Calculated properties

With DFT (r2SCAN), we obtain for O at the Σ3 (112)[1-10] symmetric tilt grain boundary in fcc Ir (one solute atom per 0.72 nm²) (remark: not checked against measurements) a surface segregation energy from a substitutional site in bulk Ir, solute at its most stable site on either fracture surface (negative if bound) of -4.44 eV. With DFT (r2SCAN), we obtain for O at the Ir/TiN coincidence phase boundary with (111) planes facing each other and N-terminated TiN (areal solute density 1/1.02 nm⁻², commensurate 16:13 surface cells, θ = 13.9°, ε(TiN) = 0.8%, 0.8%) (remark: not checked against measurements; an idealized interface, with no sites tried inside the TiN) a solute segregation energy to the free TiN fracture surface relative to a substitutional site in bulk Ir (negative if bound) of -2.72 eV.